| Formula | Space group | Case | Functional | Remark | Result |
|---|---|---|---|---|---|
| rutile TiO2 | P42/mnm, tetragonal | titanium-site tantalum (Ta_Ti), charge 0, spin 1/2, about C2v symmetry, nucleus: Ti with 6 O at 1.86 to 2.03 Å, 2.86 Å from the atom with the most spin, the lower in isotropic coupling's size of 2 such | r2SCAN on HSE06 geometries | the defect's images may have set the spin's place | net spin on the atom (in its Voronoi cell) 0.105 electrons |
| monoclinic ZrO2 | P21/c | Fe on Zr's site, charge -2, spin 2, about C1 symmetry, nucleus: Fe with 6 O at 2.09 to 2.34 Å, part of the defect and with the most spin | DD-PBE0 on HSE06 geometries | - | net spin on the atom (in its Voronoi cell) 3.725 electrons |
| diamond cubic Si | Fd-3m | interstitial Ca, charge 0, spin 1, about C3v symmetry, nucleus: Si with 4 Si at 2.33 to 2.49 Å and 1 Ca at 2.82 Å, 2.82 Å from the atom with the most spin, mean of 3 alike | PBEsol on HSE06 geometries | probably depends on the cell's size | net spin on the atom (in its Voronoi cell) 0.061 electrons |
| corundum (Al2O3) | - | oxygen self-interstitial adjacent to aluminum-site hafnium (O_i–Hf_Al), charge +2, spin 1/2, about C1 symmetry, nucleus: Hf with 7 O at 1.98 to 2.45 Å, part of the defect, 2.45 Å from the atom with the most spin | PBEsol on HSE06 geometries | - | net spin on the atom (in its Voronoi cell) -0.002 electrons |
| InGaZnO4 | P2/m, monoclinic | gallium-site osmium (Os_Ga), Ga and Zn ordered in rows, charge 0, spin 3/2, about Cs symmetry, nucleus: Os with 5 O at 1.95 to 2.22 Å, part of the defect and with the most spin | PBEsol on HSE06 geometries | - | net spin on the atom (in its Voronoi cell) 2.002 electrons |
| zinc-blende GaP | - | gallium-site magnesium adjacent to gallium-site cadmium (Mg_Ga–Cd_Ga), charge -1, spin 1/2, about Cs symmetry, nucleus: P with 3 Ga at 2.33 to 2.35 Å and 1 Mg at 2.48 Å, 3.89 Å from the atom with the most spin | hybrid DFT (HSE06) | - | net spin on the atom (in its Voronoi cell) 0.076 electrons; net s spin on the atom (in its PAW sphere) 0.003 electrons; net p spin on the atom (in its PAW sphere) 0.047 electrons |
| zinc-blende Si0.5Ge0.5 | - | silicon-site iron (Fe_Si), an ordered alloy, charge -1, spin 5/2, about Td symmetry, nucleus: Ge with 4 Si at 2.39 to 2.40 Å, 6.06 Å from the atom with the most spin, mean of 12 alike | r2SCAN on HSE06 geometries | the ground state is unsure | net spin on the atom (in its Voronoi cell) 0.018 electrons |
| m-HfO2 | - | hafnium-site tungsten adjacent to hafnium-site magnesium (W_Hf–Mg_Hf), charge -2, spin 1, about C1 symmetry, nucleus: Hf with 7 O at 2.06 to 2.25 Å, 3.41 Å from the atom with the most spin | hybrid DFT (HSE06) | - | net spin on the atom (in its Voronoi cell) 0.004 electrons; net d spin on the atom (in its PAW sphere) 0.003 electrons |
| zinc-blende GaAs | - | arsenic vacancy adjacent to gallium-site zinc (V_As–Zn_Ga), charge +1, spin 1/2, about Cs symmetry, nucleus: Ga with 4 As at 2.45 to 2.47 Å, 4.04 Å from the atom with the most spin | r2SCAN on HSE06 geometries | this charge is never the stable one | net spin on the atom (in its Voronoi cell) 0.018 electrons |
| wurtzite GaN | P63mc | interstitial W, charge +1, spin 1/2, about Cs symmetry, nucleus: Ga with 4 N at 1.93 to 1.96 Å, 4.01 Å from the atom with the most spin, mean of 2 alike | PBEsol on HSE06 geometries | - | net spin on the atom (in its Voronoi cell) 0.003 electrons |
| 4H-SiC | P63mc | Ti on Si's site next to interstitial H, 4H polytype, charge 0, spin 1/2, on the quasi-cubic site of Si, about Cs symmetry, nucleus: Si with 4 C at 1.88 to 1.91 Å, 3.39 Å from the atom with the most spin | hybrid DFT (HSE06) | this charge is never the stable one | net spin on the atom (in its Voronoi cell) 0.016 electrons; net s spin on the atom (in its PAW sphere) 0.002 electrons; net p spin on the atom (in its PAW sphere) 0.002 electrons; net d spin on the atom (in its PAW sphere) 0.004 electrons |
| rutile SnO2 | P42/mnm, tetragonal | tin-site mercury (Hg_Sn), charge 0, spin 1, about D2h symmetry, nucleus: Sn with 6 O at 2.06 to 2.07 Å, 5.73 Å from the atom with the most spin, mean of 8 alike | PBEsol on HSE06 geometries | - | net spin on the atom (in its Voronoi cell) 0.000 electrons |
| ordered Hf0.5Zr0.5O2 | Pc, monoclinic | oxygen-site carbon adjacent to oxygen-site carbon (C_O–C_O), polar orthorhombic phase, Hf and Zr in alternate (001) planes, charge +1, spin 1/2, on the O site with 2 Hf and 2 Zr at a mean 2.19 Å and the O site with 2 Hf and 2 Zr at a mean 2.19 Å, about C1 symmetry, nucleus: C with 1 C at 1.30 Å, 2 Zr at 2.24 to 2.28 Å and 2 Hf at 2.43 to 2.62 Å, part of the defect and with the most spin | r2SCAN on HSE06 geometries | this charge is never the stable one | net spin on the atom (in its Voronoi cell) 0.280 electrons |
| ZB InP | - | indium vacancy adjacent to antisite phosphorus on the indium sublattice (V_In–P_In), charge 0, spin 1/2, about Cs symmetry, nucleus: P with 3 In at 2.55 to 2.56 Å, with the most spin | DD-PBE0 on HSE06 geometries | a lower, rearranged state exists | net spin on the atom (in its Voronoi cell) 0.692 electrons |
| wurtzite AlN | P63mc, hexagonal | nitrogen-site carbon adjacent to aluminum-site boron (C_N–B_Al), charge +2, spin 1/2, about Cs symmetry, nucleus: Al with 4 N at 1.88 to 1.93 Å, 4.97 Å from the atom with the most spin, mean of 2 alike | hybrid DFT (HSE06) | - | net spin on the atom (in its Voronoi cell) 0.002 electrons; net s spin on the atom (in its PAW sphere) 0.001 electrons; net p spin on the atom (in its PAW sphere) 0.001 electrons |
| A-type La2O3 | - | lanthanum-site nickel (Ni_La), charge -2, spin 1/2, about C1 symmetry, nucleus: La with 7 O at 2.37 to 2.72 Å and 1 Ni at 3.02 Å, 3.02 Å from the atom with the most spin | DD-PBE0 on HSE06 geometries | - | net spin on the atom (in its Voronoi cell) -0.007 electrons |